hexagonal WN (P6̄m2), (112̄0) slab, film thickness 7.2 Å | DFT-PBE | surface formation energy: 1.77 J/m^2
tetragonal LiBi (P4/mmm), (110) slab, film thickness 11.8 Å | rSCAN (remark: doubtful: it includes the strain energy of another functional's geometry) | surface formation energy: 0.30 J/m^2
orthorhombic PtNiGeSi (Pmn2₁), (100) slab, film thickness 7.1 Å | DFT-PBE | mean nearest-neighbour distance: 2.355 angstrom | height difference between the highest and lowest nuclei in the film: 5.496 angstrom | minimum distance between any two atoms: 2.273 angstrom
monoclinic InGa₂Al₃P₃As₃ (Cm) | DFT-PBEsol | mass density: 4.050 g/cm3 | mean nearest-neighbour distance: 2.400 angstrom | unit-cell parameter a: 6.899 angstrom | cell length b: 11.95 angstrom | lattice parameter c: 6.886 angstrom | conventional unit cell angle β: 109.5 degrees
monoclinic Mg₂Ag₅ (C2/m) | EAM (force field) | bulk modulus: 81 GPa
monoclinic SnSSe (Pm), atomically thin sheet, 1L | PBE+D3(BJ) | cleavage energy: 0.32 J/m^2
triclinic MgZn₃Si₄N₈ (P1) | DFT-PBE | volume per atom: 10.6 Å³ per atom
orthorhombic AgTaS₃ (Cmcm), (110) slab, film thickness 6.6 Å | rev-vdW-DF2 (remark: doubtful: it includes the strain energy of another functional's geometry) | surface formation energy: 1.02 J/m^2
FeCl2 (R-3m), sheet, 4 layers | rev-vdW-DF2 | DOS near E_F (about ±0.2 eV): 0.804 states/eV per atom | near-E_F spin polarization: -100 % | largest local magnetic moment (spin contribution): 3.498 Bohr magnetons
CaCdBiF (P4/nmm) | DFT-PBEsol | DOS near E_F (about ±0.4 eV): 0.063 states/eV per atom
rhombohedral MnSe (R3̄m), Ga dopant on a Mn site, on 1 of 14 sublattice sites | DFT-PBE | unit-cell parameter a: 3.819 angstrom | lattice parameter c: 9.381 angstrom | doped-site bond distance d_avg, averaged over the 6 nearest neighbours: 2.757 angstrom | per-atom volume change ΔV/V_0: 0.496 %
orthorhombic TaWN₂ (Pmm2) | PET-MAD-S 1.6 (machine-learned potential) | volume per atom: 10.4 Å³ per atom
monoclinic CdZn₂O₃ (Cm) | PBE0@PBE | calculated VBM–CBM gap: 2.45 eV
orthorhombic TiWN₂ (Imm2) | MACE-MPA-0 (machine-learned potential) | volume per atom: 9.7 Å³ per atom
trigonal TiMoSe₂Te₂ (P3m1), neutral Se on the Mo site, 24-atom host supercell, chemical potentials taken from the elemental phases | rVV10 (remark: doubtful: it includes the strain energy of another functional's geometry) | E_f: 3.80 eV
Bi4O4I3Br (Pm) | DFT (LDA) (remark: doubtful: it includes the strain energy of another functional's geometry) | ΔE_mix vs. Pnma BiOBr and Pnma BiOI: 6.281 meV per atom